We ran PBEsol on rubidium nickel phosphide (RbNi$_2$P$_4$) (space group I4/mmm) and found that its total magnetic moment per atom is 0.00 Bohr magnetons per atom. We ran r2SCAN+rVV10 on BiSc2O3Cl3 (space group P31m) and found that its total magnetic moment per atom is 0.00 Bohr magnetons per atom. We ran PBEsol on the Pd-Sn compound PdSn$_2$ (space group Fm$\bar{3}$m) and found that its total magnetic moment per atom is 0.00 Bohr magnetons per atom. When the La-Th compound La$_2$Th (space group P$\bar{3}$m1) is calculated with r2SCAN+rVV10, the total magnetic moment per atom is 0.00 Bohr magnetons per atom. We ran HSE06 on Cu16Cd7PdSi8Te8S24 (space group Cm) and found that its total magnetic moment per atom is 0.00 Bohr magnetons per atom. We ran PBEsol on La$_3$B$_3$N (space group P$\bar{1}$) and found that its total magnetic moment per atom is 0.00 Bohr magnetons per atom. When AlGaZnBeSbAsTe$_2$ (space group R3m) is calculated with r2SCAN+rVV10, the total magnetic moment per atom is 0.00 Bohr magnetons per atom. We ran r2SCAN on Ti$_2$RhGaLi$_2$O$_8$ (space group P4$_3$2$_1$2) and found that its total magnetic moment per atom is 0.00 Bohr magnetons per atom. We ran r2SCAN on GaZr$_2$Si$_2$Sb (space group Cmcm) and found that its total magnetic moment per atom is 0.00 Bohr magnetons per atom. We ran r2SCAN+rVV10 on ZrAs$_2$O$_5$ (space group P$\bar{1}$) and found that its total magnetic moment per atom is 0.00 Bohr magnetons per atom. We ran r2SCAN on Sc$_2$Si$_3$S (space group Cmcm) and found that its total magnetic moment per atom is 0.00 Bohr magnetons per atom. We ran PBE0 on yttrium zirconium oxide (Y$_2$Zr$_5$O$_{13}$) (space group P1) and found that its total magnetic moment per atom is 0.00 Bohr magnetons per atom. When Ir3Au2B2 (space group P63/mmc) is calculated with r2SCAN, the total magnetic moment per atom is 0.00 Bohr magnetons per atom. When lanthanum rhodium boride (LaRh$_2$B$_2$) (space group Fddd) is calculated with r2SCAN, the total magnetic moment per atom is 0.00 Bohr magnetons per atom. When MgCs$_2$GeTe$_2$Se$_2$ (space group P$\bar{4}$2$_1$m) is calculated with HSE06+D3, the total magnetic moment per atom is 0.00 Bohr magnetons per atom. When cobalt gallium germanide (Co$_3$Ga$_2$Ge) (space group Pmma) is calculated with r2SCAN (remark: the magnetic order is undecided), the total magnetic moment per atom is 0.26 Bohr magnetons per atom. When Pt2Au2Cd (space group R-3m) is calculated with r2SCAN, the total magnetic moment per atom is 0.00 Bohr magnetons per atom. We ran r2SCAN on calcium molybdenum sulfide (CaMo$_3$S$_4$) (space group P$\bar{1}$) and found that its total magnetic moment per atom is 0.00 Bohr magnetons per atom. We ran r2SCAN on the Sr-Cu-Al compound SrCuAl$_3$ (space group I4mm) and found that its total magnetic moment per atom is 0.00 Bohr magnetons per atom. We ran r2SCAN on lithium boride (LiB) (space group P6$_3$/mmc) and found that its total magnetic moment per atom is 0.00 Bohr magnetons per atom. When hafnium tin carbide (Hf$_6$Sn$_2$C) (space group Fm$\bar{3}$m) is calculated with PBEsol, the total magnetic moment per atom is 0.00 Bohr magnetons per atom. We ran HSE06+D3 on lithium cadmium indium sulfide (LiCdInS$_3$) (space group C2/m) and found that its total magnetic moment per atom is 0.00 Bohr magnetons per atom. We ran r2SCAN+rVV10 on the Ti-Mo-Hg compound Ti$_2$MoHg (space group Fm$\bar{3}$m) and found that its total magnetic moment per atom is 0.00 Bohr magnetons per atom. When InMg$_8$Te$_6$Se$_3$ (space group P1) is calculated with HSEsol, the total magnetic moment per atom is 0.00 Bohr magnetons per atom. We ran r2SCAN+rVV10 on NaSbOF4 (space group C2/c) and found that its total magnetic moment per atom is 0.00 Bohr magnetons per atom. We ran r2SCAN+rVV10 on barium lead sulfide (BaPbS$_2$) (space group C2/c) and found that its total magnetic moment per atom is 0.00 Bohr magnetons per atom. When V3WRe3Os2Al (space group I4/mmm) is calculated with r2SCAN, the total magnetic moment per atom is 0.00 Bohr magnetons per atom. We ran r2SCAN on Ti2W11Al5 (space group P2/m) and found that its total magnetic moment per atom is 0.00 Bohr magnetons per atom. When ZnGaAlTiN4 (space group Pc) is calculated with r2SCAN, the total magnetic moment per atom is 0.00 Bohr magnetons per atom. We ran r2SCAN on GeSi$_2$ (space group Cmcm) and found that its total magnetic moment per atom is 0.00 Bohr magnetons per atom. When In$_8$Ag$_2$SbAs$_6$Te$_3$ (space group C2) is calculated with r2SCAN, the total magnetic moment per atom is 0.00 Bohr magnetons per atom. We ran PBEsol on the Ba-Ca-Pt-In compound Ba$_2$Ca$_{13}$Pt$_6$In$_3$ (space group C2/m) and found that its total magnetic moment per atom is 0.00 Bohr magnetons per atom.